Calculated properties

Compound	Symmetry	Case	Theory	Work function [eV]
(011) Ga4BiAs3 surface	Amm2, orthorhombic	outermost layer Ga, subsurface Ga and 2 As	r2SCAN+rVV10	3.51
Gd5Ru2	C2/c	(001) surface, ending in GdRu over Gd	r2SCAN	3.25